DFT results

SevenNet-l3i5 (machine-learned potential) run on Pd3CuAu2In6 (R-3) (remark: without LO-TO splitting) finished: highest-frequency Γ mode without LO–TO splitting = 177 1/cm
DFT-PBEsol run on KTlSeS (Ima2), uniaxial strain ∥ [010]: +2.25% (remark: without LO-TO splitting) finished: highest-frequency Γ mode without LO–TO splitting = 267 1/cm
DFT-r2SCAN run on MoRh2 (Cmcm), in the MoPd2 lattice finished: electronic density of states near the Fermi level (within about 0.2 eV) = 0.929 states/eV per atom, direction-averaged Drude plasma frequency = 4.707 eV, direction-averaged resistivity scaling figure of merit (ρ0λ) = 9.072 10⁻¹⁶ Ω m²
mBEEF run on BaMoRuAs2 (I-4m2) finished: formation energy per atom = -0.60 eV atom⁻¹
SCAN run on SrPtAs (I41md) finished: formation energy per atom = -1.23 eV atom⁻¹
DFT-r2SCAN run on ScTe (scandium monotelluride) (P63/mmc), P = 3 GPa finished: lowest q = 0 optical phonon frequency ν_opt (minus sign if imaginary) = 80.41 1/cm
BEEF-vdW run on MgCd3SeTeS2 (Amm2) finished: formation energy per atom = -0.75 eV atom⁻¹
DD-r²SCANH run on MgZnO2 (P4/mmm), P = 10 GPa finished: calculated bandgap energy = 4.92 eV [observed: Mg0.5Zn0.5O (alloy): band gap = 4.5 eV (film)]